{"formula": "α-cristobalite SiO2(101) with 4.9 NH2 per nm²", "case": "band of the rock of CH3 bonded to C (mixed with the C-C stretch of CH3 bonded to C; the 2nd highest in wavenumber of 3 such; 3 modes per cell) at the reacting site after the step N-H* + Hf(NEtMe)4 → N-Hf(NEtMe)3* + HNEtMe, 1.6 nm² cell", "xc": "r2SCAN+rVV10", "remark": "one of several forms of this termination; the product may have lower forms", "share of the named motion in the band [%]": 37}